DFT results

According to ωB97M-V/SMD//B3LYP-D4 with no outer waters and a literature proton hydration energy, [Ti(OH)4(H2O)2](aq) + NO3⁻(aq) + H⁺(aq) ⇌ [TiO(NO3)(OH)(H2O)3](aq) + H2O (ligand, in any protonation state: nitrate) (remark: not checked against measurements, and ωB97M-V/SMD's mean absolute error on binding constants is 8.1 log units) has a decadic logarithm of K_eq at 25 °C of 1.9 and a standard free energy of reaction (ΔG°_r, 25 °C) of -11.0 kJ mol⁻¹.

At the ωB97M-V/C-PCM//B3LYP-D4 with no outer waters and a literature proton hydration energy level, the aqueous equilibrium [Ti(OH)4(H2O)2] + H3P2O7⁻ + H⁺ ⇌ [TiO(H2P2O7)(H2O)3] + 2 H2O (ligand, in any protonation state: pyrophosphate) (remark: not checked against measurements, and ωB97M-V/SMD's mean absolute error on binding constants is 8.1 log units) shows a decadic logarithm of K_eq at 25 °C of 13.6.

According to r²SCAN-D4/SMD//B3LYP-D4 with no outer waters, the aqueous equilibrium [NbO(OH)4(H2O)]⁻ + C6H6O2 ⇌ [NbO(C6H4O2)(OH)2(H2O)]⁻ + 2 H2O (ligand, in any protonation state: catecholate) (remark: not checked against measurements, and ωB97M-V/SMD's mean absolute error on binding constants is 8.1 log units) has a decadic logarithm of K_eq at 25 °C of 10.4.

According to ωB97M-V/SMD//B3LYP-D4 with 12 explicit outer waters plus a DLPNO-CCSD(T) correction found without them, the aqueous equilibrium [AsO2(HO2)(OH)]⁻ + H2O2 ⇌ [AsO2(HO2)2]⁻ + H2O (ligand, in any protonation state: peroxide) (remark: not checked against measurements, and ωB97M-V/SMD's mean absolute error on binding constants is 1.8 log units) has a decadic logarithm of K_eq at 25 °C of -1.6.

At the ωB97M-V/C-PCM//B3LYP-D4 with no outer waters level, the aqueous equilibrium [MoO3F2(H2O)]²⁻ + HF ⇌ [MoO2F3(OH)]²⁻ + H2O (remark: not checked against measurements, and ωB97M-V/SMD's mean absolute error on binding constants is 8.1 log units) shows a decadic logarithm of K_eq at 25 °C of 10.3.

At the r²SCAN-D4/SMD//B3LYP-D4 with no outer waters level, the reaction of [CrO2F(OH)] with HF in water to give [CrO2F2] and H2O (remark: not checked against measurements, and ωB97M-V/SMD's mean absolute error on binding constants is 8.1 log units) shows a decadic logarithm of K_eq at 25 °C of -1.6.

At the r²SCAN-D4/SMD//B3LYP-D4 with no outer waters level, the aqueous equilibrium [B(OH)3] + C2H2O4 ⇌ [B(C2O4)(OH)(H2O)] + H2O (ligand, in any protonation state: oxalate) (remark: not checked against measurements, and ωB97M-V/SMD's mean absolute error on binding constants is 8.1 log units) shows a decadic logarithm of K_eq at 25 °C of -5.0.

According to ωB97M-V/SMD//B3LYP-D4 with 12 explicit outer waters plus a DLPNO-CCSD(T) correction found without them, the binding of C3H4O4 to [VO(OH)3] in water to give [VO(C3H2O4)(OH)(H2O)2] (ligand, in any protonation state: malonate) (remark: not checked against measurements, and ωB97M-V/SMD's mean absolute error on binding constants is 1.8 log units; a large T1 diagnostic) has a decadic logarithm of K_eq at 25 °C of 5.5.

At the LC-ωPBE-D3(BJ)/SMD//B3LYP-D4 with no outer waters and a literature proton hydration energy level, the aqueous equilibrium [Zr(OH)4(H2O)2] + HSO3⁻ + H⁺ ⇌ [Zr(SO3)(OH)2(H2O)4] (ligand, in any protonation state: sulfite) (remark: not checked against measurements, and ωB97M-V/SMD's mean absolute error on binding constants is 8.1 log units) shows a decadic logarithm of K_eq at 25 °C of 7.9.

At the ωB97M-V/SMD//B3LYP-D4 with no outer waters level, the aqueous equilibrium [AsO2(OH)2]⁻ + C2H2O4 ⇌ [As(C2O4)(OH)4]⁻ (ligand, in any protonation state: oxalate) (remark: not checked against measurements, and ωB97M-V/SMD's mean absolute error on binding constants is 8.1 log units) shows a decadic logarithm of K_eq at 25 °C of 5.5 and a standard free energy of reaction (ΔG°_r, 25 °C) of -31.2 kJ mol⁻¹.

According to PBE0-D3(BJ)/SMD//B3LYP-D4 with 12 explicit outer waters, the aqueous ligand exchange reaction [SiO(C6H4O2)(OH)2]²⁻ + C6H6O2 → [Si(C6H4O2)2(OH)2]²⁻ + H2O (ligand, in any protonation state: catecholate) (remark: not checked against measurements, and ωB97M-V/SMD's mean absolute error on binding constants is 1.8 log units) has a decadic logarithm of K_eq at 25 °C of 6.8.

According to PBE0-D3(BJ)/SMD//B3LYP-D4 with no outer waters and a literature proton hydration energy, [TaO(OH)3(H2O)2](aq) + H2PO2⁻(aq) + H⁺(aq) ⇌ [Ta(H2PO2)(OH)4(H2O)](aq) + H2O (ligand, in any protonation state: hypophosphite) (remark: not checked against measurements, and ωB97M-V/SMD's mean absolute error on binding constants is 8.1 log units) has a decadic logarithm of K_eq at 25 °C of 12.5.

At the r²SCAN-D4/SMD//B3LYP-D4 with 12 explicit outer waters level, the formation of [Ti(C2H4NO2)(OH)3(H2O)] from [Ti(OH)4(H2O)2] and C2H5NO2 in aqueous solution with release of 2 H2O (ligand, in any protonation state: glycinate) (remark: not checked against measurements, and ωB97M-V/SMD's mean absolute error on binding constants is 1.8 log units) shows a decadic logarithm of K_eq at 25 °C of 5.7.

At the r²SCAN-D4/SMD//B3LYP-D4 with 12 explicit outer waters level, the reaction of [NbO(OH)3(H2O)2] with H2O2 in water to give [NbO(O2)(OH)(H2O)3] and H2O (ligand, in any protonation state: peroxide) (remark: not checked against measurements, and ωB97M-V/SMD's mean absolute error on binding constants is 1.8 log units) shows a decadic logarithm of K_eq at 25 °C of 8.4.

According to r²SCAN-D4/SMD//B3LYP-D4 with 12 explicit outer waters, the conversion of [CrO3(OH)]⁻ to [CrO3Cl]⁻ in water that consumes one Cl⁻ and one H⁺ and releases one H2O (remark: not checked against measurements, and ωB97M-V/SMD's mean absolute error on binding constants is 1.8 log units) has a decadic logarithm of K_eq at 25 °C of -5.1.

According to r²SCAN-D4/SMD//B3LYP-D4 with 12 explicit outer waters, the aqueous equilibrium [NbO(OH)4(H2O)]⁻ + C6H8O7 ⇌ [Nb(C6H5O7)(OH)3]⁻ + 3 H2O (ligand, in any protonation state: citrate) (remark: not checked against measurements, and ωB97M-V/SMD's mean absolute error on binding constants is 1.8 log units) has a decadic logarithm of K_eq at 25 °C of 11.0.

According to PBE0-D3(BJ)/SMD//B3LYP-D4 with 12 explicit outer waters, the formation of [VO(C2HO4)(OH)(H2O)2]⁺ from [VO2(H2O)4]⁺ and C2H2O4 in water with loss of 2 H2O (ligand, in any protonation state: oxalate) (remark: not checked against measurements, and ωB97M-V/SMD's mean absolute error on binding constants is 1.8 log units; a species often fell apart among outer waters) has a decadic logarithm of K_eq at 25 °C of -0.7.

According to DLPNO-CCSD(T)/CBS//B3LYP-D4 plus ωB97M-V/SMD solvation with no outer waters, the aqueous ligand exchange reaction [SnF4(OH)2]²⁻ + HF → [SnF5(OH)]²⁻ + H2O (remark: not checked against measurements, and ωB97M-V/SMD's mean absolute error on binding constants is 8.1 log units) has a decadic logarithm of K_eq at 25 °C of 8.6.

According to ωB97M-V/SMD//B3LYP-D4 with no outer waters, the reaction of [Ti(OH)4(H2O)2] with HF in water to give [TiF(OH)3(H2O)2] and H2O (remark: not checked against measurements, and ωB97M-V/SMD's mean absolute error on binding constants is 8.1 log units) has a decadic logarithm of K_eq at 25 °C of 11.6 and a standard free energy of reaction (ΔG°_r, 25 °C) of -66.3 kJ mol⁻¹.

According to r²SCAN-D4/SMD//B3LYP-D4 with no outer waters, the aqueous equilibrium [WO4]²⁻ + C6H8O7 ⇌ [WO2(C6H5O7)(OH)]²⁻ + H2O (ligand, in any protonation state: citrate) (remark: not checked against measurements, and ωB97M-V/SMD's mean absolute error on binding constants is 8.1 log units) has a decadic logarithm of K_eq at 25 °C of 19.0.

According to ωB97M-V/SMD//B3LYP-D4 with 12 explicit outer waters plus a DLPNO-CCSD(T) correction found without them, the reaction of [WO2(OH)2(H2O)2] with H2O2 in water to give [WO(O2)(OH)2(H2O)2] and H2O (ligand, in any protonation state: peroxide) (remark: not checked against measurements, and ωB97M-V/SMD's mean absolute error on binding constants is 1.8 log units) has a decadic logarithm of K_eq at 25 °C of 3.7.

At the ωB97M-V/SMD//B3LYP-D4 with no outer waters level, the reaction of [SbF2(OH)(H2O)2] with HF in water to give [SbF3(H2O)2] and H2O (remark: not checked against measurements, and ωB97M-V/SMD's mean absolute error on binding constants is 8.1 log units) shows a decadic logarithm of K_eq at 25 °C of 6.1 and a standard free energy of reaction (ΔG°_r, 25 °C) of -34.8 kJ mol⁻¹.

At the PBE0-D3(BJ)/SMD//B3LYP-D4 with 12 explicit outer waters level, the aqueous equilibrium [TiO(H2O)5]²⁺ + NO3⁻ + H⁺ ⇌ [Ti(NO3)(OH)(H2O)4]²⁺ + H2O (ligand, in any protonation state: nitrate) (remark: not checked against measurements, and ωB97M-V/SMD's mean absolute error on binding constants is 1.8 log units) shows a decadic logarithm of K_eq at 25 °C of -6.3.

According to PBE0-D3(BJ)/SMD//B3LYP-D4 with no outer waters and a literature proton hydration energy, the aqueous equilibrium [Zr(OH)4(H2O)2] + H2NSO3⁻ + H⁺ ⇌ [Zr(H2NSO3)(OH)3(H2O)3] (ligand, in any protonation state: sulfamate) (remark: not checked against measurements, and ωB97M-V/SMD's mean absolute error on binding constants is 8.1 log units) has a decadic logarithm of K_eq at 25 °C of 3.2.

According to ωB97M-V/SMD//B3LYP-D4 with 12 explicit outer waters plus a DLPNO-CCSD(T) correction found without them, the ligand-exchange equilibrium [TeO(OH)5]⁻ + H2O2 ⇌ [TeO(HO2)(OH)4]⁻ + H2O in water (ligand, in any protonation state: peroxide) (remark: not checked against measurements, and ωB97M-V/SMD's mean absolute error on binding constants is 1.8 log units) has a decadic logarithm of K_eq at 25 °C of -1.4.

According to PBE0-D3(BJ)/SMD//B3LYP-D4 with 12 explicit outer waters, the binding of HF to [SbF(OH)2(H2O)] in water to give [SbF2(OH)(H2O)2] (remark: not checked against measurements, and ωB97M-V/SMD's mean absolute error on binding constants is 1.8 log units; a structure keeps a stray imaginary mode) has a decadic logarithm of K_eq at 25 °C of 2.1.

At the ωB97M-V/SMD//B3LYP-D4 with 12 explicit outer waters level, the aqueous equilibrium [MoO4]²⁻ + C6H5NO2 ⇌ [MoO3(C6H4NO2)(OH)]²⁻ (ligand, in any protonation state: picolinate) (remark: not checked against measurements, and ωB97M-V/SMD's mean absolute error on binding constants is 1.8 log units) shows a decadic logarithm of K_eq at 25 °C of 0.2 and a standard free energy of reaction (ΔG°_r, 25 °C) of -1.3 kJ mol⁻¹.

At the r²SCAN-D4/SMD//B3LYP-D4 with no outer waters level, the formation of [Ti(C6H4O2)(OH)2(H2O)2] from [Ti(OH)4(H2O)2] and C6H6O2 in aqueous solution with release of 2 H2O (ligand, in any protonation state: catecholate) (remark: not checked against measurements, and ωB97M-V/SMD's mean absolute error on binding constants is 8.1 log units) shows a decadic logarithm of K_eq at 25 °C of 7.7.

According to ωB97M-V/SMD//B3LYP-D4 with no outer waters, the ligand-exchange equilibrium [MoO2(O2)(OH)]⁻ + H2O2 ⇌ [MoO(O2)2(OH)]⁻ + H2O in water (ligand, in any protonation state: peroxide) (remark: not checked against measurements, and ωB97M-V/SMD's mean absolute error on binding constants is 8.1 log units) has a decadic logarithm of K_eq at 25 °C of 4.5 and a standard free energy of reaction (ΔG°_r, 25 °C) of -25.9 kJ mol⁻¹.

According to DLPNO-CCSD(T)/CBS//B3LYP-D4 plus ωB97M-V/SMD solvation with no outer waters, the aqueous equilibrium [Zr(OH)4(H2O)2] + H4SiO4 ⇌ [Zr(H3SiO4)(OH)3(H2O)2] + H2O (ligand, in any protonation state: silicate) (remark: not checked against measurements, and ωB97M-V/SMD's mean absolute error on binding constants is 8.1 log units) has a decadic logarithm of K_eq at 25 °C of 4.7.

According to PBE0-D3(BJ)/SMD//B3LYP-D4 with no outer waters and a literature proton hydration energy, the reaction of [MoCl(OH)3(H2O)2] with H⁺ and Cl⁻ in water to give [MoOCl2(H2O)3] and H2O (remark: not checked against measurements, and ωB97M-V/SMD's mean absolute error on binding constants is 8.1 log units) has a decadic logarithm of K_eq at 25 °C of 7.1.

According to ωB97M-V/SMD//B3LYP-D4 with no outer waters, the aqueous equilibrium [Sb(OH)4]⁻ + C4H6O6 ⇌ [Sb(C4H3O6)(OH)]⁻ + 3 H2O (ligand, in any protonation state: L-tartrate) (remark: not checked against measurements, and ωB97M-V/SMD's mean absolute error on binding constants is 8.1 log units) has a decadic logarithm of K_eq at 25 °C of 16.0 and a standard free energy of reaction (ΔG°_r, 25 °C) of -91.2 kJ mol⁻¹.